Calculated properties

ScMnFe4 (F-43m), point defect Os_Fe, 1 in 16 by PET-OMat-S (machine-learned potential) → substitution energy 0.00 eV
Y2ScRh3 (P4/mmm), point defect Cd_Sc, 1 in 4 by PBEsol → substitution energy 1.36 eV
Sn2Ge2SSe7 (Pm), point defect Al_Ge (next to 2 S and 4 Se), 1 in 4 by HSE06+D3(BJ) (remark: doubtful: it includes the strain energy of another functional's geometry) → substitution energy -1.34 eV
ZnSnSb2 (I-42d), vanadium-for-Sn substitution, 1 in 8 by r²SCAN+D3(BJ) (remark: doubtful) → substitution energy 1.12 eV
YCo4Al (P-6m2), point defect Pt_Co (6-fold site), 1 in 24 by r2SCAN → substitution energy -0.94 eV
Pt4S3Se3Te2 (P1), Ga substituting for Pt (next to 5 S and 1 Se), 1 in 8 by r²SCAN+D3(BJ) → substitution energy -0.65 eV
YScN2 (C2), point defect S_N (site 1 of 3), 1 in 24 by SCAN+rVV10 (remark: doubtful: it includes the strain energy of another functional's geometry) → substitution energy 0.28 eV
Ti2Mo3Si4 (P21/c), point defect Al_Si (next to 4 Mo, 1 Si and 4 Ti), 1 in 16 by LDA (remark: doubtful: it includes the strain energy of another functional's geometry) → substitution energy 0.67 eV
Cd3HgZn2Te6 (Pm), point defect Sb_Te (next to 1 Cd and 3 Zn), 1 in 12 by MACE-MPA-0 (machine-learned potential) → substitution energy 1.07 eV
Au7CuIn2Sb2 (Fmmm), point defect Zn_Au (6-fold site), 1 in 14 by HSE06 (remark: doubtful) → substitution energy 0.41 eV
RaSrBr4 (R-3m), point defect Y_Sr, 1 in 4 by r2SCAN → substitution energy 2.76 eV
TiAl5 (C2/m), point defect Ge_Al (site 1 of 3), 1 in 30 by PET-MAD-S 1.6 (machine-learned potential) → substitution energy 0.19 eV